First-principles data

We ran r2SCAN + Boltzmann transport with a constant relaxation time on Au<sub>3</sub>Cd<sub>5</sub> [I4/mcm] (crystal structure from r2SCAN) (remark: this method missed its lab check on Hall coefficients for a constant mean free path) and found that its initial slope dρ_H/dB of the ordinary Hall resistivity for B ∥ a at 295 K (negative if electron-like) is -4.30 ×10⁻¹⁰ m³/C, its ordinary weak-field Hall coefficient at 295 K with the field along the c axis (negative for electron-like carriers) is -7.79 ×10⁻¹⁰ m³/C and its direction-averaged ordinary low-field Hall coefficient R<sub>H</sub> at 295 K (negative for electrons) is -5.46 ×10⁻¹⁰ m³/C.
We ran r2SCAN meta-GGA on an O atom (neighbours In at 2.09 Å (which has 4 O), In at 2.10 Å (5 O), In at 2.27 Å (6 O), In at 2.52 Å (6 O); 2.82 Å from the defect) at an O vacancy (charge +1; the missing O was bonded to 4 In; nearest metals In at 2.0 Å, In at 2.3 Å, In at 2.6 Å, In at 3.4 Å and In at 3.9 Å) in amorphous indium gallium oxide with an atomic In:Ga ratio of 3:1 (remark: not checked against measurements; a learned potential made the glass; it may ionize in a larger cell; this form is never the stable one in HSE06) and found that its ¹⁷O a<sub>iso</sub> is -52.6 MHz, its ¹⁷O hyperfine principal value (smallest in magnitude) is -43.8 MHz, its intermediate-magnitude ¹⁷O A-tensor principal component is -44.7 MHz and its ¹⁷O HFC tensor principal value of greatest magnitude is -69.4 MHz.
We ran RPBE//r2SCAN+rVV10 on amorphous HfO2 with 6.7 OH per nm², after replacing 1.7 OH per nm² by Cl (1.20 nm² cell) (remark: a rebuilt layer, which a real surface needn't reach; one patch of a glass that a learned potential made) and found that its shift of the vacuum level from the unmodified surface, relative to the potential deep in the slab is 0.57 eV.
When beta-Ga<sub>2</sub>O<sub>3</sub> (C2/m) containing 3.2×10²¹ tin atoms per cubic centimeter in place of 8.33% of its gallium atoms (ordered array of neutral impurities, 6 nearest-neighbor O, pure host's r2SCAN lattice, local symmetry C<sub>s</sub>, spin-orbit coupling neglected) is calculated with LAK on r2SCAN geometries (remark: not checked against measurements; the Fermi level is uncertain), the Fermi energy measured from the bottom of the conduction band is 1.837 eV.
When the gas-phase dissociative ionization e⁻ + Te(iPr)F → TeF⁺ + iPr + 2 e⁻ is calculated with B2GP-PLYP-D3(BJ)//ωB97X-D3(BJ) (remark: not checked against measurements), the minimum energy thermochemically required for the reaction at 0 K is 11.25 eV.
When one CO2 molecule in non-crystalline SiOCN with 11 atom % H (represented by Si<sub>40</sub>O<sub>40</sub>N<sub>18</sub>C<sub>10</sub>H<sub>14</sub>) (lowest-energy interstitial site of one cell, centre 2.93 Å from the nearest pristine host atom, shortest contact with the host O···H 2.40 Å) is calculated with rev-vdW-DF2 on r2SCAN+rVV10 geometries (remark: not checked against measurements; the glass is a bond-switching model; for the intact gas, which may also react with the glass), the insertion energy (from the gas phase, negative when bound) is -0.50 eV.
When gas-phase negative ion formation via e⁻ + CFClI<sub>2</sub> → CClI<sub>2</sub> + F⁻ is calculated with ωB97M-V//ωB97X-D3(BJ) (remark: not checked against measurements), the minimum energy thermochemically required for the reaction at 0 K is 1.03 eV.
We ran PBE0-D3(BJ) on the gas-phase reaction BiMe2(OMe) → BiMe2 + OMe and found that its Bi-L bond length in the reactant (L = leaving ligand, bound through O) is 2.079 Å, its overall Wiberg-Mayer bond order between the leaving ligand and the rest of the complex is 0.73, its relaxed force constant of the bond that breaks is 253 N/m, its Bader charge of the leaving ligand in the reactant is -0.61 e and its electronic dissociation energy to frozen fragments is 263 kJ mol⁻¹.
When the 180° domain wall on (100) in polar orthorhombic (Pca21) ZrO<sub>2</sub> (same tetragonal pattern in both domains, no polar-layer offset, +3% strain along a and 0% along b, both perpendicular to the polarization) is calculated with LDA on r2SCAN+rVV10 geometries (remark: not checked against measurements), the domain wall formation energy per unit area is 236 mJ/m² and the barrier for rigid one-step wall motion, O staying in its cation tetrahedron is 103.2 mJ/m².
We ran B3LYP-D4/C-PCM with no outer waters on Pd(NH<sub>3</sub>)<sub>2</sub>(H<sub>2</sub>O)<sub>2</sub>²⁺ (aq) (square-planar geometry, singlet state) and found that its oxygen–hydrogen bond length for the most positive hydrogen is 0.974 Å, its ZPE correction is 340.9 kJ mol⁻¹ and its ligancy of Pd is 4.
We ran rev-vdW-DF2 on CCHCH2CO adsorbed on Ru(0001) (remark: this method missed its lab check) and found that its formation energy relative to CH<sub>4</sub>(g), H<sub>2</sub>O(g) and H<sub>2</sub>(g) is 3.41 eV.
When HfO<sub>2</sub> (polar orthorhombic, Pca2_1) co-doped with Gd on 3.12% and Sc on 3.12% of cation sites, with charge-compensating vacancies on 1.56% of the O sublattice (zero pressure, one Hf<sub>30</sub>GdScO<sub>63</sub> SQS) is calculated with r2SCAN+rVV10, the average Bader charge of Gd is 2.21 e, the average Bader charge of Hf is 2.73 e, the average Bader charge of Sc is 2.10 e and the average Bader charge of O is -1.37 e.
We ran DD-PBE0 on fluorine interstitial defect in amorphous In-Ga-Zn oxide of metal composition In:Ga:Zn = 1:1:4 (site where it relaxes to a fluoride ion in charge state -1, d(F–Zn) = 2.07, 2.48 Å, d(F–In) = 2.16 Å, E<sub>F</sub> = E<sub>CBM</sub>, μ_F = ½E(F<sub>2</sub>)) (remark: a learned potential made the glass; not checked against measurements; one site in one model) and found that its formation energy at charge -1 is -3.84 eV.
We ran LAK + Boltzmann transport with a constant mean free path on MnP-type WP (r2SCAN-relaxed structure, b < a < c) (remark: the same calculation in r2SCAN missed its lab check; so anisotropic that a polycrystal's value can lie far from the mean) and found that its apparent carrier concentration from the magnitude of the mean Hall coefficient at 295 K is 3.03 ×10²² cm⁻³ and its ratio of Hall mobility to mean free path (in nm) at 295 K is 1.14 cm²/(V s).
We ran HISS on a C dangling bond (backed by three Si) with added H near the interface of SiO2 on the polar faces of 4H-SiC (0.9 Å into the 4H-SiC from interface 2, the C face, (000-1), of 4H-SiC against SiO2) (remark: one site in one model; a lower structure may be missing; the same calculation in HSE06 missed its lab check) and found that its energy gain on capture of a free H atom (positive if bound) without change of the charge state 0 is 4.37 eV, its BE vs. free H atom (E<sub>F</sub> at 4H-SiC VB edge, positive = bound) is 4.37 eV, its energy cost of removing the bound H as a free atom with E<sub>F</sub> at mid-gap of 4H-SiC is 4.37 eV and its energy cost of removing the bound H as a free atom with E<sub>F</sub> at the conduction band edge of 4H-SiC is 2.97 eV.
When a 5-layer stack of BN in Ab Ba Cb Bc Cb stacking (sites labeled bottom to top, uppercase for anions and lowercase for cations) is calculated with DFT-LDA (remark: not checked against measurements), the out-of-plane distance between the interfacial atomic planes of layers 1 and 2 from the bottom is 3.254 Å, the out-of-plane distance between the interfacial atomic planes of layers 2 and 3 from the bottom is 3.229 Å, the out-of-plane distance between the interfacial atomic planes of layers 3 and 4 from the bottom is 3.247 Å and the out-of-plane distance between the interfacial atomic planes of layers 4 and 5 from the bottom is 3.247 Å.
We ran r2SCAN+rVV10 on one triplet O2 molecule in B/P co-doped amorphous silica (3 B and 2 P per 14 Si, Si<sub>28</sub>B<sub>6</sub>P<sub>4</sub>O<sub>75</sub> supercell) (at one cell's bottleneck, in a ring of 9 Si, 2 B and 11 O atoms, centred 2.05 Å from the nearest atom of the undisturbed glass, closest contact O to B 2.48 Å) (remark: not checked against measurements; the glass is a bond-switching model; the search can miss sites where the gas takes an electron or reacts) and found that its bottleneck energy of the easiest permeation path through the glass, relative to the permeant in vacuum is 0.69 eV, its activation energy for diffusion, from the most stable site to the top of the easiest path through the glass is 1.02 eV and its ZPE correction to the activation energy of permeation is 0.05 eV.
We ran r2SCAN ΔSCF on a Ga atom (neighbours O at 1.79, 1.85, 1.85 and 1.87 Å; nearest metal In at 3.07 Å) in amorphous oxide with a metal composition of In:Ga:Zn = 10:1:1 (sample 2, generated by quenching, no defect introduced) (remark: not checked against measurements; a learned potential made the glass) and found that its Ga 2p core-level shift (CLS) from the mean Ga binding energy in the pristine film is -0.08 eV.
When the gas-phase reaction TeEt2 + HF → TeEtF + C2H6 is calculated with transition-state theory on ωB97M(2)//PBE0-D3(BJ) (remark: not checked against measurements; the barrier from the reactants' complex may be much higher), the log10 of the pseudo-first-order rate coefficient (s⁻¹) at 200 °C under 100 Pa of the co-reactant is -21.2, the log10 of the pseudo-first-order rate coefficient (s⁻¹) at 300 °C under 100 Pa of the co-reactant is -16.9 and the log10 of the pseudo-first-order rate coefficient (s⁻¹) at 400 °C under 100 Pa of the co-reactant is -13.9.
When nitrogen in-diffusion at Ta(110) (1.6 N/nm², most stable site at depth ≤ 2.15 Å → most stable site at 2.15–4.3 Å depth) is calculated with RPBE + harmonic transition-state theory on rescaled rev-vdW-DF2 geometries and vibrations, the log₁₀(k/s⁻¹) at 200 °C is -3.0, the log₁₀(k/s⁻¹) at 300 °C is -0.2 and the log₁₀(k/s⁻¹) at 400 °C is 1.8.
We ran CCSD(T)//ωB97X-D3(BJ) on the gas-phase dissociative electron attachment e⁻ + GaH2F → GaH2 + F⁻ (remark: not checked against measurements) and found that its minimum energy thermochemically required for the reaction at 0 K is 2.40 eV.
We ran B3LYP-D4/C-PCM on the second intermediate in the aqueous cleavage of the V-O bond of VO(OH)2-OVO(OH)2 (a cluster model of V2O5) by F⁻ (3 further explicit waters, etchant at 1 mol/L, a path on which the metal first binds the new group; at this point: with the bond whole and a new group other than water on the metal) and found that its distance between the central V and the leaving O is 1.879 Å, its V–F bond distance (new bond) is 1.790 Å and its angle of the new bond relative to the bond to the leaving group is 111 degrees.
We ran PBEsol ΔSCF on r2SCAN+rVV10 geometries on a C atom (bonded to H, N and C; one of 2 alike) of intact adsorbed pyridine on bare α-Al2O3(0001) (coverage 0.73 per nm²) (remark: not checked against measurements; less sure, as electrons probably drifted into a level that the hole pulls down) and found that its core-level C 1s binding-energy shift (relative to C bonded to H, N and C in gaseous pyridine) is 0.47 eV.
We ran r2SCAN+rVV10 on the etch reaction MgF2(s) + 2 HNMe2(g) → Mg(NMe2)2(g) + 2 HF(g) of MgF<sub>2</sub> (bulk) [P42/mnm] and found that its overall reaction energy, normalised to the number of atoms removed is 7.29 eV.
We ran r2SCAN+rVV10 on monoclinic (P21/c) HfO2 with Mg on 6.25% of the cation sites and Ta on 12.5% of the cation sites (stress-free, one quasi-random Hf26Ta4Mg2O64 cell) and found that its mean Z* of Ta is 6.08 e, its mean Z* of Hf is 5.15 e, its mean Z* of Mg is 2.40 e and its mean Z* of O is -2.55 e.
We ran optB88-vdW//rev-vdW-DF2 on *MoH<sub>2</sub> + *H → *MoH + *H<sub>2</sub> on Mo(110) (remark: this method puts whole depositions too far uphill) and found that its reaction energy with each species adsorbed separately is 1.04 eV.
When the recoil ejection of SiF from the surface of β-Si3N4(0001) with 6.0 F and 6.0 NH per nm² (kick 25° from the outward normal at a random open azimuth to the group SiF as a whole, which has 3 Si-N bonds to the surface and whose Si lies 1.28 Å below the highest atom, 1.50 nm² cell at 0 K, one trajectory after a recoil of 21.89 eV) is calculated with r2SCAN molecular dynamics, the outward normal displacement Δz of SiF at 69.57 fs is 3.50 Å, the outward normal displacement Δz of SiF at 92.06 fs is 4.02 Å and the outward normal displacement Δz of SiF at 125.03 fs is 4.52 Å.
When the gas-phase dissociative ionization e⁻ + SiH3(NEtMe) → SiH2(NEtMe) + H⁺ + 2 e⁻ is calculated with CCSD(T)//ωB97X-D3(BJ) (remark: not checked against measurements), the minimum energy thermochemically required for the reaction at 0 K is 17.39 eV.
We ran r2SCAN + T-matrix and Boltzmann transport on zinc incorporated on the aluminum sublattice (Zn<sub>Al</sub>) in B3 AlP (-1 charge state, excluding phonon scattering by free carriers) (remark: this method missed its lab check on dopants that give free carriers; the defect's scattering is probably a little low) and found that its defect concentration at which κ<sub>latt</sub>(300 K) is 10% below its defect-free value is 7.6e+18 per cm³ and its defect concentration at which κ<sub>latt</sub>(300 K) is 50% below its defect-free value is 1.2e+20 per cm³.
When arsenic incorporated on the sulfur sublattice (As<sub>S</sub>) in zinc blende CdS [F-43m] is calculated with r2SCAN with HSE06 band edges (remark: may be too deep; a charge may not be stable; this method missed its lab check), the trap level E<sub>t</sub> − E<sub>v</sub> (+2/+1) is 0.31 eV and the trap depth E<sub>c</sub> − E<sub>t</sub> (+2/+1) is 1.79 eV.
When the reaction C3H8(g) → CH(CH3)2* + H* (dissociative adsorption) at two neighbouring top atoms (bare Si and bare Si) on 4H-polytype SiC(0001) otherwise covered by H (0.98 nm² slab cell) is calculated with rev-vdW-DF2//r2SCAN+rVV10 (remark: not checked against measurements; its electronic state is in doubt), the precursor-state adsorption energy before reaction (negative = bound) is -0.25 eV and the reaction energy ΔE, separated reactants → product is -2.37 eV.
When a coherent, periodic (111) multilayer of perovskite-phase SrTiO<sub>3</sub> and CaHfO<sub>3</sub> (3 and 1 cation planes in turn, stress-free, space group R3, pseudocubic axes a ≤ b ≤ c) is calculated with DFT-LDA (remark: not checked against measurements; the cell is polar, so this may be a frozen ferroelectric's response; omits the quantum motion that keeps real SrTiO3 non-polar), the formal-charge ionic polarization is 20.0 μC/cm².